USn (space group R-3m), +2.4% uniaxial strain along [0001], other dimensions held by DFT (PBEsol) -> average nearest-neighbor distance 3.082 Å, shortest center-to-vertex distance in the Sn coordination polyhedron 3.082 Å, longest center-to-vertex distance in the Sn coordination polyhedron 3.337 Å
Pb2 Se1 Te1 (space group P4/mmm), fixed Ba<sub>2</sub>TeSe cell by DFT (r2SCAN) -> average nearest-neighbor distance 3.569 Å, average of the 8 shortest interatomic distances from the Pb site 3.569 Å
Ir6 Mn1 Ta1 (space group P4/mmm) by DFT (r2SCAN) (remark: doubtful) -> average nearest-neighbor distance 2.723 Å
Ge1 O4 Si1 (space group I-4), under +3.6% shear between [100] and [001] by hybrid DFT (HSE06) -> average nearest-neighbor distance 1.636 Å, shortest center-to-vertex distance in the Ge coordination polyhedron 1.728 Å, longest center-to-vertex distance in the Ge coordination polyhedron 1.730 Å
C2 Ge1 Si1 Sn4 (space group Pm), +4.5% strain along [100], no Poisson relaxation by DFT (r2SCAN) -> average nearest-neighbor distance 2.165 Å, shortest center-to-vertex distance in the Sn coordination polyhedron 2.331 Å, longest center-to-vertex distance in the Sn coordination polyhedron 2.981 Å
Cd2 Pb2 S1 Se3 (space group Cm), fixed Pb<sub>2</sub>Zn<sub>2</sub>SSe<sub>3</sub> cell by DFT (PBEsol) -> average nearest-neighbor distance 2.700 Å, average of the 5 shortest interatomic distances from the Cd site 2.661 Å
InScBrI3 (space group P1), on the lattice of AuScBrI3 by r2SCAN+rVV10 -> average nearest-neighbor distance 2.723 Å, average of the 2 shortest interatomic distances from the In site 3.055 Å
Hf4 Pt3 Ti1 (space group Cmmm), fixed Ta<sub>4</sub>TiPt<sub>3</sub> cell by DFT (r2SCAN) -> average nearest-neighbor distance 2.745 Å, average of the 12 shortest interatomic distances from the Hf site 2.874 Å
Mo1 N3 Ta1 W1 (space group R3), +1.5% strain along [0001], no Poisson relaxation by DFT (r2SCAN) -> average nearest-neighbor distance 2.198 Å, shortest center-to-vertex distance in the N coordination polyhedron 2.191 Å, longest center-to-vertex distance in the N coordination polyhedron 2.237 Å
Ir7 Sb1 (space group Fm-3m), fixed Pt<sub>7</sub>Sb cell by DFT (r2SCAN) -> average nearest-neighbor distance 2.825 Å, average of the 12 shortest interatomic distances from the Ir site 2.825 Å
Cd2 Cs1 Na1 Sb2 (space group P-3m1), +3% strain along [1-100], no Poisson relaxation by DFT (r2SCAN) -> average nearest-neighbor distance 3.128 Å, shortest center-to-vertex distance in the Cd coordination polyhedron 2.904 Å, longest center-to-vertex distance in the Cd coordination polyhedron 3.355 Å
Pt1 S6 Se2 Zr3 (space group R-3m), +1.6% strain along [0001], no Poisson relaxation by hybrid DFT (HSE06) -> average nearest-neighbor distance 2.505 Å, shortest center-to-vertex distance in the Se coordination polyhedron 2.683 Å, longest center-to-vertex distance in the Se coordination polyhedron 2.683 Å
Ru1 Si4 Zr4 (space group C2/m), under +3.6% shear between [010] and [001] by DFT (r2SCAN) -> average nearest-neighbor distance 2.532 Å, shortest center-to-vertex distance in the Ru coordination polyhedron 2.359 Å, longest center-to-vertex distance in the Ru coordination polyhedron 2.419 Å
C1 Lu2 N2 O2 (space group P6<sub>3</sub>/mmc), fixed In<sub>2</sub>CN<sub>2</sub>O<sub>2</sub> cell by DFT (r2SCAN) -> average nearest-neighbor distance 1.738 Å, average of the 3 shortest interatomic distances from the Lu site 2.122 Å
In2 Ni3 Pd2 (space group C2/m), under +3% shear between [100] and [010] by DFT (r2SCAN) -> average nearest-neighbor distance 2.648 Å, shortest center-to-vertex distance in the In coordination polyhedron 2.659 Å, longest center-to-vertex distance in the In coordination polyhedron 2.886 Å
Mg1 Pb1 S1 Se1 (space group R3m), +2.4% strain along [0001], no Poisson relaxation by DFT (PBEsol) -> average nearest-neighbor distance 2.781 Å, shortest center-to-vertex distance in the Pb coordination polyhedron 3.012 Å, longest center-to-vertex distance in the Pb coordination polyhedron 3.015 Å